First-principles data

Formula, Symmetry, Case, Method, Remark, Result
monoclinic AgAl2Se3I, "Cm, #8", -, r2SCAN, -, formation enthalpy -0.84 eV atom⁻¹
cubic FrAsN2, "Fd-3m, #227", -, PBEsol, -, polycrystalline P-wave velocity 5.067 km/s; transverse elastic wave velocity in the polycrystal 3.023 km/s; elastic-constant Debye temperature T_D 385.3 K
Rb3Cr3SeS5, Cm, -, LDA, -, largest single-site spin moment (m_max) 2.946 μ_B
orthorhombic TaAlSi, "Fdd2, #43", -, r2SCAN, -, cell volume per atom 15.3 A^3/atom
tetragonal BaMn2Sn2, "I4/mmm, #139", -, r2SCAN, -, N(E) within ~0.2 eV of E_F 0.221 states/eV per atom; largest single-site spin moment (m_max) 4.259 μ_B
RbSiH2, C2, -, r2SCAN, -, cell volume per atom 24.2 A^3/atom
cubic Ag4Cu4BiSb3, "P-43m, #215", -, r2SCAN, -, calculated band gap 0.00 eV
tetragonal Na2GaAlO4, "I-4, #82", -, r2SCAN, -, Tr(κ_L)/3 at 300 K 6.497 W m-1 K-1; lattice thermal conductivity perpendicular to the c axis at 300 K 6.613 W m-1 K-1; κ_L along the c axis at 300 K 6.265 W m-1 K-1; directionally averaged lattice thermal conductivity at 300 K without isotope scattering 6.508 W m-1 K-1
tetragonal Pd4Ni, "I4/mmm, #139", +1% strain applied along the [110] axis, r²SCAN-L, -, magnetic moment per atom 0.43 μB per atom
tetragonal Na2InGaSe4, "I-4, #82", -, r2SCAN, -, cell volume per atom 28.4 A^3/atom
Ga3PAs2, I-4m2, -, HSE06, -, calculated E_g (direct) 1.815 eV
tetragonal Nb3MoRu2, "P4/mmm, #123", -, MACE-MPA-0 (machine-learned potential), -, lowest zone-center optical phonon frequency (negative if imaginary) 82.57 cm-1
CdPb3Sn2Se4Te2, C2, -, r²SCAN+SOC, doubtful: it includes the strain energy of another functional's geometry, mixing enthalpy with respect to Immm Pb2SnSe2Te and Immm Cd2SnSe2Te 6.045 meV/atom
triclinic CrBr2Cl, "P1, #1", -, GAM, -, largest single-site spin moment (m_max) 3.194 μ_B
monoclinic In8SnPb, "C2/m, #12", "under biaxial strain of -2.4% in the (010) plane, other dimensions fixed", PBEsol, -, calculated band gap 0.00 eV
tetragonal ZrTi2AgN, "P4/mmm, #123", -, rev-vdW-DF2, -, N(E) within ~0.4 eV of E_F 0.826 states/eV per atom